Calculated properties

- Al$_2$GaN$_3$ (I$\bar{4}$m2), neutral vacancy on the N sublattice (next to 4 Al), 54-atom host supercell, chemical potentials taken from the elemental phases: r2SCAN formation enthalpy 6.46 eV
- SnGaZnSb$_3$ (Imm2), neutral vacancy on the Sb sublattice (next to 2 Sn and 2 Zn), 30-atom host supercell, chemical potentials taken from the elemental phases: HSE06 (remark: doubtful: it includes the strain energy of another functional's geometry) formation enthalpy 1.28 eV
- TaKS$_5$ (P2$_1$/c), neutral S self-interstitial, 56-atom host supercell, chemical potentials taken from the elemental phases: HSE06 (remark: doubtful: it includes the strain energy of another functional's geometry) formation enthalpy 0.75 eV
- CdF6Fr2K (I4/m), neutral V_F (site 1 of 2), 30-atom cell, from the pure elements: HSE06 (remark: doubtful: it includes the strain energy of another functional's geometry) formation enthalpy -0.36 eV
- Zn$_2$Rh$_4$HfMg (P4/mmm), neutral Rh-on-Mg antisite defect, 32-atom host supercell, chemical potentials taken from the elemental phases: PET-OMat-S (machine-learned potential) formation enthalpy 1.74 eV
- Ga$_3$ZnY$_2$ (P3m1), neutral vacancy on the Ga sublattice (site 1 of 3), 24-atom host supercell, chemical potentials taken from the elemental phases: HSE06 (remark: doubtful: it includes the strain energy of another functional's geometry) formation enthalpy 1.55 eV
- Al$_3$CaGe (P1), neutral vacancy on the Al sublattice (site 2 of 3), 25-atom host supercell, chemical potentials taken from the elemental phases: MACE-MPA-0 (machine-learned potential) (remark: doubtful) formation enthalpy 0.30 eV
- LiCa2TcH6 (Fm-3m), neutral O interstitial, 40-atom cell, from the pure elements: HSE06 formation enthalpy -2.96 eV
- CuIrCa$_4$ (C2/c), neutral vacancy on the Cu sublattice, 24-atom host supercell, chemical potentials taken from the elemental phases: PET-OMat-S (machine-learned potential) formation enthalpy 0.26 eV
- Pt$_4$SSe$_3$Te$_4$ (Pm), neutral Pt-on-Te antisite defect (site 3 of 4), 24-atom host supercell, chemical potentials taken from the elemental phases: vdW-DF (remark: doubtful: it includes the strain energy of another functional's geometry) formation enthalpy 0.39 eV
- Ta4CN (C2/m), neutral N-on-C antisite, 36-atom cell, from the pure elements: PBEsol formation enthalpy -0.75 eV
- In$_2$Rh$_3$Y$_3$ (P6$_3$/mcm), neutral vacancy on the Y sublattice, 32-atom host supercell, chemical potentials taken from the elemental phases: r2SCAN+SOC (remark: doubtful: it includes the strain energy of another functional's geometry) formation enthalpy 3.38 eV